Formula, Symmetry, Case, Functional, Result
cubic MnCaF6, #225, -, MS-B86bl, maximum spin magnetic moment on a single atom 2.711 μB
monoclinic Ni6Fe5Cr, #12, "(100) facet, 6.1 Å slab", r²SCAN, computed band gap Eg 0.00 eV
IrSb2, P21/c, "(010) surface, 13.1 Å film", r²SCAN, VBM depth below vacuum 4.81 eV
tetragonal Mo2LaRbO8, #126, "neutral Mo vacancy, 24-atom supercell", PBEsol+SOC, computed gap between the highest occupied and lowest unoccupied levels 0.277 eV